compound	symmetry	case	functional	remark	surface energy σ [J m-2]
(010)-oriented NiCuAl₂ surface	Cm, No. 8	5.8 Å thick film	PET-OMat-S (machine-learned potential)	-	1.70
HfZrSi2	Pmc21	(010) surface, 10.5 Å film	DFT (r2SCAN)	doubtful: it includes the strain energy of another functional's geometry	2.39
KNaSe	F-43m	(110) surface, 12.9 Å film	PBE+D3(BJ)	doubtful: it includes the strain energy of another functional's geometry	0.38
InGa2As3	Imm2	(010) surface, 6.2 Å film	DFT (PBEsol)	doubtful: it includes the strain energy of another functional's geometry	0.71
(110)-oriented ScAu₂In surface	Fm-3m, No. 225	9.5 Å thick film	DFT (r2SCAN)	-	1.04
(11-20)-oriented PdNi surface	R-3m, No. 166	8.1 Å thick film	PET-OMat-S (machine-learned potential)	-	1.74
(100)-oriented BaLi₂GeS₄ surface	I-42m, No. 121	6.7 Å thick film	DFT (r2SCAN)	-	0.47
HfN	P63/mmc	(10-10) surface, 5.5 Å film	DFT (PBE)	-	1.93
lithium bismuthate (LiBiO₃)	R-3c, No. 167	(11-20)-oriented surface, 10.9 Å thick film	DFT (PBE)	-	0.98
(110)-oriented RuCoNiGe₆ surface	Imm2, No. 44	6.6 Å thick film	SevenNet-l3i5 (machine-learned potential)	-	0.78
fluorite-type CoSi2	Fm-3m	(111) surface, 18.4 Å film	RPBE	doubtful: it includes the strain energy of another functional's geometry	1.32
(110)-oriented B2 rubidium chloride surface	-	13.7 Å thick film	LAK	doubtful: it includes the strain energy of another functional's geometry	0.26
(10-11)-oriented NaIn₂ surface	P6/mmm, No. 191	8.3 Å thick film	DFT (r2SCAN)	doubtful: it includes the strain energy of another functional's geometry	0.40
(100)-oriented TiMoSi₂ surface	P2₁/m, No. 11	9.7 Å thick film	PET-OMAD-S (machine-learned potential)	-	1.92
niobium subcarbide (Nb₂C)	Pnma, No. 62	(100)-oriented surface, 5.4 Å thick film	PET-MAD-S 1.6 (machine-learned potential)	-	3.14
anti-CdCl2-type Cs2O	R-3m	(11-20) surface, 6.2 Å film	SevenNet-l3i5 (machine-learned potential)	-	0.25
(11-20)-oriented RuIr surface	P-6m2, No. 187	8.1 Å thick film	DFT (PBEsol)	-	3.75
(110)-oriented Ta₂MoCo surface	Fm-3m, No. 225	6.6 Å thick film	DFT (PBE)	doubtful: it includes the strain energy of another functional's geometry	2.68
(001)-oriented rock salt strontium sulphide surface	Fm-3m, No. 225	17.9 Å thick film	PET-OMAD-S (machine-learned potential)	-	0.42
(100)-oriented ordered Ga₀.₂Al₀.₈Sb surface	Imm2, No. 44	8.7 Å thick film	DFT (PBEsol)	-	0.62
(100)-oriented TaW surface	Cmmm, No. 65	11.2 Å thick film	DFT (r2SCAN)	-	3.72
lanthana (La₂O₃)	P-3m1, No. 164	(0001)-oriented surface, 5.9 Å thick film	DFT (PBE)	-	0.63
CaPd2As2	I4/mmm	(100) surface, 8.6 Å film	DFT (LDA)	doubtful: it includes the strain energy of another functional's geometry	1.09
(110)-oriented zinc blende cadmium telluride surface	F-43m, No. 216	9.2 Å thick film	DFT (PBE)	doubtful: it includes the strain energy of another functional's geometry	0.19